Calculated properties

Compound & Space group & System & Method & Result \\
\hline
Rh6CuAl5 & C2/m, No. 12 & neutral Cu_Rh (next to 6 Al and 2 Cu), cell size N_atoms = 36 & MS1 & density of states within about 0.4 eV of the Fermi level 0.221 states/eV per atom \\
D022 tantalum trialuminide & - & Re_Ta, substitution level 1/9 & DFT (LDA) & density of states within about 0.4 eV of the Fermi level 0.257 states/eV per atom \\
Hf3Zr2C5 & I4/mmm, No. 139 & - & SG4 & density of states within about 0.4 eV of the Fermi level 0.154 states/eV per atom \\
Cs3KHf4Te8 & R3m, No. 160 & - & DFT-HSE06 & density of states within about 0.4 eV of the Fermi level 0.404 states/eV per atom; energy of mixing from KHfTe2 and CsHfTe2 in the R3m structure 6.961 meV/atom \\
YNi6Ge6 & P-31m, No. 162 & - & DFT-HSE06 & density of states within about 0.4 eV of the Fermi level 0.342 states/eV per atom \\
tungsten triselenide (WSe3) & Cmcm, No. 63 & - & r2SCAN+rVV10 & density of states within about 0.4 eV of the Fermi level 0.413 states/eV per atom; shear modulus (Hill average) 26.69 GPa; Young's modulus (Hill average) 65.20 GPa; Poisson's ratio (Hill average) 0.222 \\
Zr4AuSnC2 & P-6m2, No. 187 & neutral H_i, cell size N_atoms = 32 & DFT-r2SCAN & density of states within about 0.4 eV of the Fermi level 0.486 states/eV per atom \\
Ba4ZnCuH12 & Cmmm, No. 65 & - & revTPSS & density of states within about 0.4 eV of the Fermi level 0.134 states/eV per atom \\
HgAuCu4Sb2S8 & Amm2 & - & DFT-r2SCAN & density of states within about 0.4 eV of the Fermi level 0.312 states/eV per atom; energy of mixing from AuCu2SbS4 and HgCu2SbS4 in the I-42m structure 5.226 meV/atom \\
BaSrMg2Si2 & P4mm & - & DFT-PBEsol & density of states within about 0.4 eV of the Fermi level 0.170 states/eV per atom \\
Hf2TiRu & P4/mmm, No. 123 & - & DFT (LDA) & density of states within about 0.4 eV of the Fermi level 1.177 states/eV per atom \\
Sc2Ir3Ga & P-3m1, No. 164 & - & HISS & density of states within about 0.4 eV of the Fermi level 0.046 states/eV per atom \\
ZrTe & P-6m2 & - & v2-sregTM & density of states within about 0.4 eV of the Fermi level 0.268 states/eV per atom \\
RhAu2Bi4 & C2/m & - & BLYP & density of states within about 0.4 eV of the Fermi level 0.477 states/eV per atom \\
Ti3Sn & Pm-3m, No. 221 & - & DFT (LDA) & density of states within about 0.4 eV of the Fermi level 1.536 states/eV per atom \\
Ta3WMo8 & P1, No. 1 & neutral V_Ta (site 1 of 3), cell size N_atoms = 24 & r2SCAN+SOC & density of states within about 0.4 eV of the Fermi level 0.625 states/eV per atom \\